Simulation summary

| Compound | Space group | Case | Theory | Remark | Result |
|---|---|---|---|---|---|
| CoRuAu2 | I-4m2 | - | HSE06 | without LO-TO splitting | highest zone-center phonon frequency 186 cm⁻¹ |
| Ge1 Mo1 O6 Si1 Sn1 | R3, #146 | - | r²SCAN | doubtful: it includes the strain energy of another functional's geometry | energy of mixing from Sn2MoSiO6 and Ge2MoSiO6 in the R3 structure -3.724 meV/atom |
| O4 Pb1 Zr1 | I-4m2, #119 | - | GGA-PBEsol | doubtful | lattice thermal conductivity along the c axis at 300 K 2.950 W/(m K) |
| CsRbLi2S2 | P4mm | - | Hartree-Fock | doubtful: the cell isn't fully relaxed; without LO-TO splitting | highest zone-center phonon frequency 384 cm⁻¹ |
| Mo1 Pt2 Se4 Te2 | P-3m1, #164 | - | r²SCAN+rVV10 | - | density 8.598 g/cm³; mean distance to the nearest neighbour 2.598 Å; lattice constant a 3.847 Å; lattice constant c 15.93 Å; mean distance from the Mo site to its 6 nearest neighbours 2.622 Å |
| AgMg2GaO4 | I-42m | - | HSE06 | - | lattice constant a 4.829 Å; lattice constant c 8.692 Å; density 4.754 g/cm³; mean distance to the nearest neighbour 1.945 Å; shortest distance from O to its first shell of neighbours 1.852 Å; longest distance from O to its first shell of neighbours 1.995 Å |
| Mn2 Nb1 Ti1 | P4/mmm, #123 | - | r²SCAN | without LO-TO splitting | highest zone-center phonon frequency 298 cm⁻¹ |
| Cr2RhAu5 | I4/mmm | - | r²SCAN+rVV10 | - | formation energy 0.0 eV per atom |
| Ag3 O4 Sb1 | P-43n, #218 | +2% uniaxial deformation along [110] | HSE12 | - | volume 16 Å³ per atom |
| In4Ga3AlP8 | P-4m2 | - | GGA-PBEsol | - | calculated band gap 1.1 eV |
| B5P2AsBi2 | C2 | at 5 GPa | r²SCAN | - | lowest optical phonon at the zone centre (negative if imaginary) 123.7 cm⁻¹; mean electronic relative permittivity 11.71; long-wavelength refractive index (mean over directions) 3.422 |
| Ag1 Ir1 S2 | R3m, #160 | - | MVS | - | mean electron effective mass 0.30 electron masses |
| As3 Ga2 In3 P2 | C2, #5 | keeping the In3Ga2P2Sb3 lattice | r²SCAN | - | lowest optical phonon at the zone centre (negative if imaginary) 72.00 cm⁻¹ |
| Mo1 Sn1 W1 | I4/mmm, #139 | (001) biaxial strain, ε_∥ = +1%, ε_⊥ = 0 | r²SCAN | - | density of states within about 0.2 eV of the Fermi level 0.319 states/eV per atom; energy relative to the unstrained cell 4.851 meV/atom; mean in-plane stress, positive in tension 4.040 GPa |
| Hg2 Mg2 S5 Zn1 | Cm, #8 | - | GGA-PBEsol | - | volume 23 Å³ per atom |
| Na2YbCl4 | I4/mmm | - | HSE06 | - | volume 31 Å³ per atom |